orthorhombic Cu2CdSiS4 (#31) by HSE06 → calculated VBM–CBM gap 2.39 eV; vs experiment: band gap 2.45 eV (wurtz-stannite, 300 K, indirect)